r2SCAN run on α-aluminum(III) oxide, N-for-O substitution next to a Si-for-Al substitution, C1-symmetric defect with net charge +1 finished: ⟨d(Si–O)⟩ over 3 O neighbors of the defect Si = 1.794 Å, N–Si bond length at the defect = 1.792 Å, net integrated spin magnetization = 1 μ_B
r2SCAN run on cobalt substituted for titanium at the (113) twin boundary in C54-structured TiSi2, on the Ti site 1.2 Å from the boundary plane, 1 solute atom per 0.72 nm², a < b < c setting (remark: not checked against measurements) finished: E_seg vs. substitutional solute in bulk TiSi2 (E_seg < 0: segregation favored) = -1.83 eV
HSE06-D3//r²SCAN+rVV10 run on MoCl5 adsorption on clean P6_3mc ZnO(10-10), molecular adsorbate, areal density 0.75 nm⁻² (remark: not checked against measurements; a bond of the surface opens) finished: adsorption energy E_ads (negative = exothermic) = -3.82 eV
harmonic transition-state theory on r²SCAN+rVV10//rev-vdW-DF2 run on reaction Ti(N(CH3)2)2Cl2* → Ti(N(CH3)2)2Cl* + Cl* on Al-terminated Al3Ti(110) precovered with 8.6 C per nm², supercell area of 1.4 nm² (remark: the same calculation in rev-vdW-DF2 missed its lab check on clean surfaces' barriers; the layer has a lower arrangement that the search missed; the barrier may be too high, as the path starts above the reactants' lowest state; the surface itself rearranges; counts from the reactant's rearranged layer; may include a further rebuilding of the surface; the barrier may be too low, as DFT didn't follow the whole path) finished: log10 γ (reaction probability per gas-phase collision with the surface, no blocking by the layer, 300 °C) = 0.0
r²SCAN+rVV10 run on orthorhombic (Pca2_1) Hf0.5Zr0.5O2(001) ferroelectric capacitor with W(110) electrodes at zero bias, 8 cation planes thick, ordered alloy, bcc W strained to fit the film, abrupt single-domain model, polarization counted from cubic fluorite, with Sr in place of all the outermost cations and 1 O removed for each outermost cation at its top interface, polarized toward the top interface, planes counted from the interface that the polarization points away from (remark: not checked against measurements; the film became distorted at an interface) finished: layer-averaged cation Bader charge (cation layer 1) = 2.46 e, layer-averaged cation Bader charge (cation layer 2) = 2.67 e, layer-averaged cation Bader charge (cation layer 3) = 2.67 e, layer-averaged cation Bader charge (cation layer 4) = 2.67 e, layer-averaged cation Bader charge (cation layer 5) = 2.67 e, layer-averaged cation Bader charge (cation layer 6) = 2.66 e
HSE06-D3(BJ)//r²SCAN+rVV10 run on amorphous Si3N4 functionalized with NH2 (4.3/nm²) and NH (4.3/nm²), etch step (*N)2SiF2 + HF(g) → (*N)SiF3 + *NH (HF breaking the Si-N back bond; once the site has reacted with 1 HF), at the Si atom initially bonded to two F (1.59, 1.60 Å) and two N (1.72, 1.73 Å), 1.72 Å bond cleaved, 1.16 nm² surface cell (remark: not checked against measurements; its edge-sharing tetrahedra may be unusually reactive; one patch of a glass that a learned potential made; one site of one small amorphous model; the surface is metastable, as it has a lower form) finished: product energy relative to the separated reactants = -0.96 eV
DD-RSH-CAM run on Ga7AlAs8 in F-43m, Cl on As's site, an ordered alloy, on the 16e site with 4 Ga neighbours at a mean 2.46 Å (remark: spin-orbit coupling matters here, and is left out) finished: (+2/0) thermodynamic transition level above the valence band edge = 1.14 eV, (+2/0) thermodynamic transition level below the conduction band edge = 0.57 eV
r²SCAN+rVV10 run on (Ga, P):Hf0.5Zr0.5O2, antipolar orthorhombic Pbca, Ga/(all cations) = 6.25%, P/(all cations) = 6.25%, stress-free, Hf14Zr14Ga2P2O64 SQS supercell, one configuration finished: V/N_cation = 33.05 Å³